* gas-phase reaction Si(CH3)3(N(CH3)2) + SiH(OSiH3)3 → SiH(CH3)3 + Si(OSiH3)3(N(CH3)2), second reactant: a molecular model of a hydride; surface modeled: silica: ωB97M-V//ωB97X-D3(BJ) Eckart tunneling factor at the highest transition state (100 °C) 1, Eckart tunneling factor at the highest transition state (200 °C) 1, Eckart tunneling factor at the highest transition state (300 °C) 1, Eckart tunneling factor at the highest transition state (400 °C) 1
* gas-phase oxidative addition of CH3CH2I to W(CO)5 to form W(C2H5)I(CO)5: ωB97M-V//ωB97X-D3(BJ) Eckart tunneling factor at the highest transition state (100 °C) 1.1, Eckart tunneling factor at the highest transition state (200 °C) 1.1, Eckart tunneling factor at the highest transition state (300 °C) 1, Eckart tunneling factor at the highest transition state (400 °C) 1
* reaction of SiCl(CH3)3 with N2H4 to form Si(CH3)3(NHNH2) and HCl in the gas phase: ωB97M-V//ωB97X-D3(BJ) Eckart tunneling factor at the highest transition state (100 °C) 1, Eckart tunneling factor at the highest transition state (200 °C) 1, Eckart tunneling factor at the highest transition state (300 °C) 1, Eckart tunneling factor at the highest transition state (400 °C) 1
* the gas-phase ligand exchange Ni(CH2CHCH2)2 + AlH3 → NiH(CH2CHCH2) + AlH2(CH2CHCH2): ωB97M-V//ωB97X-D3(BJ) Eckart tunneling factor at the highest transition state (100 °C) 1, Eckart tunneling factor at the highest transition state (200 °C) 1, Eckart tunneling factor at the highest transition state (300 °C) 1, Eckart tunneling factor at the highest transition state (400 °C) 1
* gas-phase conversion of MoO2Br2 to MoO2(SiCl3)Br via silylation by SiHCl3 with release of HBr: ωB97M-V//ωB97X-D3(BJ) Eckart tunneling factor at the highest transition state (100 °C) 1.1, Eckart tunneling factor at the highest transition state (200 °C) 1.1, Eckart tunneling factor at the highest transition state (300 °C) 1, Eckart tunneling factor at the highest transition state (400 °C) 1
* gas-phase abstraction Rh(cod)Cp + OH → Rh(cyclo[CH2CH2CHCHCH2CHCHCH])Cp + H2O, cod: 1,5-cyclooctadiene: ωB97M-V//ωB97X-D3(BJ) Eckart tunneling factor at the highest transition state (100 °C) 0.79, Eckart tunneling factor at the highest transition state (200 °C) 0.79, Eckart tunneling factor at the highest transition state (300 °C) 0.80, Eckart tunneling factor at the highest transition state (400 °C) 0.81
* the gas-phase protolysis NbF5 + CH3OH → Nb(CH3O)F4 + HF: ωB97M-V//ωB97X-D3(BJ) Eckart tunneling factor at the highest transition state (100 °C) 1, Eckart tunneling factor at the highest transition state (200 °C) 1, Eckart tunneling factor at the highest transition state (300 °C) 1, Eckart tunneling factor at the highest transition state (400 °C) 1
* gas-phase ligand exchange WH2Cp2 + SiH2Cl2 → WHCp2Cl + SiH3Cl: ωB97M-V//ωB97X-D3(BJ) Eckart tunneling factor at the highest transition state (100 °C) 1, Eckart tunneling factor at the highest transition state (200 °C) 1, Eckart tunneling factor at the highest transition state (300 °C) 1, Eckart tunneling factor at the highest transition state (400 °C) 1
* gas-phase reaction Ru(tmm)(CO)2 + HOSiH2OSiH2OH → RuH(OSiH2OSiH2OH)(tmm)(CO)2, second reactant: a molecular model of a pair of neighbouring silanols; surface modeled: silica; tmm: trimethylenemethane: ωB97M-V//ωB97X-D3(BJ) Eckart tunneling factor at the highest transition state (100 °C, singlet path) 1, Eckart tunneling factor at the highest transition state (200 °C, singlet path) 1, Eckart tunneling factor at the highest transition state (300 °C, singlet path) 1, Eckart tunneling factor at the highest transition state (400 °C, singlet path) 1
* the gas-phase protolysis Rh(CH2CHCH2)3 + (CH3)2NNH2 → Rh(CH3N(CH3)NH)(CH2CHCH2)2 + CH3CHCH2: ωB97M-V//ωB97X-D3(BJ) Eckart tunneling factor at the highest transition state (100 °C) 3.8, Eckart tunneling factor at the highest transition state (200 °C) 2.2, Eckart tunneling factor at the highest transition state (300 °C) 1.7, Eckart tunneling factor at the highest transition state (400 °C) 1.5
* the gas-phase protolysis MoOF4 + N2H4 → MoO(NH2NH)F3 + HF: ωB97M-V//ωB97X-D3(BJ) Eckart tunneling factor at the highest transition state (100 °C) 1, Eckart tunneling factor at the highest transition state (200 °C) 1, Eckart tunneling factor at the highest transition state (300 °C) 1, Eckart tunneling factor at the highest transition state (400 °C) 1
* gas-phase reaction between Zn(C2H5)2 and OH yielding Zn(CH3CH)(C2H5) and H2O by abstraction: ωB97M-V//ωB97X-D3(BJ) Eckart tunneling factor at the highest transition state (100 °C) 1, Eckart tunneling factor at the highest transition state (200 °C) 1, Eckart tunneling factor at the highest transition state (300 °C) 1, Eckart tunneling factor at the highest transition state (400 °C) 1
* exchange reaction TaI5(g) + SiH2Cl2(g) → TaHI4(g) + SiHCl2I(g): ωB97M-V//ωB97X-D3(BJ) Eckart tunneling factor at the highest transition state (100 °C) 1, Eckart tunneling factor at the highest transition state (200 °C) 1, Eckart tunneling factor at the highest transition state (300 °C) 1, Eckart tunneling factor at the highest transition state (400 °C) 1
* gas-phase abstraction Ti(N(CH3)2)4 + CH3 → Ti(CH3NCH2)(N(CH3)2)3 + CH4: ωB97M-V//ωB97X-D3(BJ) Eckart tunneling factor at the highest transition state (100 °C) 4.2, Eckart tunneling factor at the highest transition state (200 °C) 2.4, Eckart tunneling factor at the highest transition state (300 °C) 1.8, Eckart tunneling factor at the highest transition state (400 °C) 1.5
* the gas-phase reaction MoOCl4 + cyclo[CH2SiH2CH2SiH2] → MoO(CH2SiH2CH2SiH2Cl)Cl3, second reactant: a molecular model of a carbosilane ring of two Si; surface modeled: a low-k organosilicate: ωB97M-V//ωB97X-D3(BJ) (ωB97X-V for some structures) Eckart tunneling factor at the highest transition state (100 °C) 1, Eckart tunneling factor at the highest transition state (200 °C) 1, Eckart tunneling factor at the highest transition state (300 °C) 1, Eckart tunneling factor at the highest transition state (400 °C) 1
* gas-phase reaction MoOCl4 + SiH(OSiH3)3 → MoH(OSi(OSiH3)3)Cl4, second reactant: a molecular model of a hydride; surface modeled: silica: ωB97M-V//ωB97X-D3(BJ) Eckart tunneling factor at the highest transition state (100 °C) 1.1, Eckart tunneling factor at the highest transition state (200 °C) 1, Eckart tunneling factor at the highest transition state (300 °C) 1, Eckart tunneling factor at the highest transition state (400 °C) 1
* gas-phase reaction between MoOF4 and CH3 yielding MoOF3 and CH3F by abstraction: ωB97M-V//ωB97X-D3(BJ) Eckart tunneling factor at the highest transition state (100 °C) 1.6, Eckart tunneling factor at the highest transition state (200 °C) 1.3, Eckart tunneling factor at the highest transition state (300 °C) 1.2, Eckart tunneling factor at the highest transition state (400 °C) 1.1
* gas-phase reaction Hf(CH3O)3Cp + HOSiH2OSiH2OH → Hf(OSiH2OSiH2OH)(CH3O)2Cp + CH3OH, second reactant: a molecular model of a pair of neighbouring silanols; surface modeled: silica: ωB97M-V//ωB97X-D3(BJ) Eckart tunneling factor at the highest transition state (100 °C) 1, Eckart tunneling factor at the highest transition state (200 °C) 1, Eckart tunneling factor at the highest transition state (300 °C) 1, Eckart tunneling factor at the highest transition state (400 °C) 1
* addition channel of the gas-phase WOCl4 + BCl3 reaction leading to W(BCl2O)Cl5: ωB97M-V//ωB97X-D3(BJ) Eckart tunneling factor at the highest transition state (100 °C) 1, Eckart tunneling factor at the highest transition state (200 °C) 1, Eckart tunneling factor at the highest transition state (300 °C) 1, Eckart tunneling factor at the highest transition state (400 °C) 1
* gas-phase reaction Hf(N(CH3)2)3Cp + Si(OH)(NH2)3 → Hf(OSi(NH2)3)(N(CH3)2)3 + CpH, second reactant: a molecular model of a silanol on nitride; surface modeled: silicon nitride: ωB97M-V//ωB97X-D3(BJ) (remark: another of the model's groups binds in the highest saddle, which may lie too low) Eckart tunneling factor at the highest transition state (100 °C) 3.3, Eckart tunneling factor at the highest transition state (200 °C) 2.1, Eckart tunneling factor at the highest transition state (300 °C) 1.7, Eckart tunneling factor at the highest transition state (400 °C) 1.5
* gas-phase conversion of GeH4 to GeH3SiH3 via silylation by SiH4 with release of H2: ωB97M-V//ωB97X-D3(BJ) Eckart tunneling factor at the highest transition state (100 °C) 20, Eckart tunneling factor at the highest transition state (200 °C) 4, Eckart tunneling factor at the highest transition state (300 °C) 2.3, Eckart tunneling factor at the highest transition state (400 °C) 1.8
* ligand-exchange reaction Ir(acac)(CO)2 + BH3 → IrH(CO)2 + BH2OC(CH3)(CHC(CH3)(O)) in the gas phase, acac: acetylacetonate: ωB97M-V//ωB97X-D3(BJ) Eckart tunneling factor at the highest transition state (100 °C) 1, Eckart tunneling factor at the highest transition state (200 °C) 1, Eckart tunneling factor at the highest transition state (300 °C) 1, Eckart tunneling factor at the highest transition state (400 °C) 1
* insertion reaction MoF6 + SiCl2 → Mo(SiCl2F)F5 in the gas phase: ωB97M-V//ωB97X-D3(BJ) Eckart tunneling factor at the highest transition state (100 °C) 1, Eckart tunneling factor at the highest transition state (200 °C) 1, Eckart tunneling factor at the highest transition state (300 °C) 1, Eckart tunneling factor at the highest transition state (400 °C) 1
* addition channel of the gas-phase MoO2I2 + BH3 reaction leading to MoH(O)(BH2O)I2: ωB97M-V//ωB97X-D3(BJ) Eckart tunneling factor at the highest transition state (100 °C) 1, Eckart tunneling factor at the highest transition state (200 °C) 1, Eckart tunneling factor at the highest transition state (300 °C) 1, Eckart tunneling factor at the highest transition state (400 °C) 1
* the gas-phase ligand exchange TiI4 + Al(C2H5)3 → Ti(C2H5)I3 + Al(C2H5)2I: ωB97M-V//ωB97X-D3(BJ) Eckart tunneling factor at the highest transition state (100 °C) 1, Eckart tunneling factor at the highest transition state (200 °C) 1, Eckart tunneling factor at the highest transition state (300 °C) 1, Eckart tunneling factor at the highest transition state (400 °C) 1
* homogeneous gas-phase reaction in which Si(CH3)3(N(CH3)2) exchanges a ligand with BH3 to yield SiH(CH3)2(N(CH3)2) and BH2CH3: ωB97M-V//ωB97X-D3(BJ) Eckart tunneling factor at the highest transition state (100 °C) 1, Eckart tunneling factor at the highest transition state (200 °C) 1, Eckart tunneling factor at the highest transition state (300 °C) 1, Eckart tunneling factor at the highest transition state (400 °C) 1
* the gas-phase protolysis IrF6 + (CH3)3CNH2 → Ir((CH3)3CNH)F5 + HF: ωB97M-V//ωB97X-D3(BJ) Eckart tunneling factor at the highest transition state (100 °C, quartet path) 1, Eckart tunneling factor at the highest transition state (200 °C, quartet path) 1, Eckart tunneling factor at the highest transition state (300 °C, quartet path) 1, Eckart tunneling factor at the highest transition state (400 °C, quartet path) 1
* gas-phase reaction Al(CH3CH(CH3)O)(CH3)2 + SiH3OSiOSiH3 → Al(Si(CH3)(OSiH3)2)(CH3CH(CH3)O)(CH3), second reactant: a molecular model of a twofold Si, which is a silylene; surface modeled: silica: ωB97M-V//ωB97X-D3(BJ) Eckart tunneling factor at the highest transition state (100 °C) 1, Eckart tunneling factor at the highest transition state (200 °C) 1, Eckart tunneling factor at the highest transition state (300 °C) 1, Eckart tunneling factor at the highest transition state (400 °C) 1
* insertion reaction SiH(CH3)3 + SiH2 → CH3Si(CH3)2SiH3 in the gas phase: ωB97M-V//ωB97X-D3(BJ) Eckart tunneling factor at the highest transition state (100 °C) 1, Eckart tunneling factor at the highest transition state (200 °C) 1, Eckart tunneling factor at the highest transition state (300 °C) 1, Eckart tunneling factor at the highest transition state (400 °C) 1
* the gas-phase oxidative addition Pt(CH3)2(CO)2 + HCl → PtH(CH3)2Cl(CO)2: ωB97M-V//ωB97X-D3(BJ) Eckart tunneling factor at the highest transition state (100 °C) 1.6, Eckart tunneling factor at the highest transition state (200 °C) 1.3, Eckart tunneling factor at the highest transition state (300 °C) 1.2, Eckart tunneling factor at the highest transition state (400 °C) 1.2
* the gas-phase ligand exchange Rh(CH2CHCH2)(CO)2 + Al(CH3)3 → Rh(CH3)(CO)2 + Al(CH2CHCH2)(CH3)2: ωB97M-V//ωB97X-D3(BJ) Eckart tunneling factor at the highest transition state (100 °C) 1, Eckart tunneling factor at the highest transition state (200 °C) 1, Eckart tunneling factor at the highest transition state (300 °C) 1, Eckart tunneling factor at the highest transition state (400 °C) 1
* the gas-phase reaction Ru(C2H5)Cp(CO)2 + Si(OH)(NH2)3 → Ru(OSi(NH2)3)Cp(CO)2 + C2H6, second reactant: a molecular model of a silanol on nitride; surface modeled: silicon nitride: ωB97M-V//ωB97X-D3(BJ) Eckart tunneling factor at the highest transition state (100 °C) 2.5, Eckart tunneling factor at the highest transition state (200 °C) 1.7, Eckart tunneling factor at the highest transition state (300 °C) 1.4, Eckart tunneling factor at the highest transition state (400 °C) 1.3